Computed values

monoclinic TiSnSe$_{4}$ [#10], sheet, 4 layers thick / r2SCAN+SOC / vacuum work function: 5.90 eV
Cu2InAl3 [Fmm2], (110) surface, 6.5 Å film / WC / vacuum work function: 4.27 eV
gamma-MoC [P-6m2], (11-20) surface, 5.8 Å film / r²SCAN / vacuum work function: 4.27 eV; vs observed: MoC (phase not stated): work function 3.8 eV
rhombohedral WMo$_{3}$ [#166], (0001)-oriented surface, slab thickness = 3.7 Å / GGA-PBE / vacuum work function: 4.08 eV
orthorhombic MnIrB$_{4}$ [#25], (110)-oriented surface, slab thickness = 4.8 Å / GGA-PBE (remark: doubtful) / vacuum work function: 5.22 eV
hexagonal titanium monosulfide [#187], (11$\bar{2}$0)-oriented surface, slab thickness = 11.4 Å / GGA-PBEsol / vacuum work function: 3.73 eV
FeB-type zirconium monosilicide, (010)-oriented surface, slab thickness = 7.5 Å / rVV10 / vacuum work function: 3.75 eV
1T-titanium diselenide [#164], sheet, 2 layers thick / DFT-LDA / vacuum work function: 5.62 eV
TaTiSi2 [Pmc21], (010) surface, 14.9 Å film / GGA-PBE / vacuum work function: 4.17 eV
marcasite-type ruthenium diarsenide [#58], (100)-oriented surface, slab thickness = 8.1 Å / GGA-PBEsol / vacuum work function: 4.80 eV
tetragonal HfZrN$_{2}$ [#141], (001)-oriented surface, slab thickness = 6.8 Å / GGA-PBEsol / vacuum work function: 2.32 eV
Sn3Ge [C2/c], (001) surface, 7.9 Å film / GGA-PBEsol / vacuum work function: 4.14 eV
IrPtSi2 [Pmn21], (100) surface, 3.5 Å film / GGA-PBEsol / vacuum work function: 4.72 eV
AlB2-type hafnium diboride, (11$\bar{2}$0)-oriented surface, slab thickness = 7.8 Å / r²SCAN / vacuum work function: 4.30 eV; vs observed: HfB2 (P6/mmm): work function 3.85 eV
orthorhombic CoNiB$_{2}$ [#38], (010)-oriented surface, slab thickness = 7.2 Å / r²SCAN / vacuum work function: 5.04 eV
orthorhombic Al$_{2}$Cu [#71], (001)-oriented surface, slab thickness = 16.6 Å / GGA-PBE / vacuum work function: 4.16 eV